Calculated properties

Nb$_{2}$Ni (Fmmm, #69)
functional: HSE06
density of states within about 0.2 eV of the Fermi level: 0.608 states/eV per atom
mean Fermi velocity: 5.585 10⁵ m/s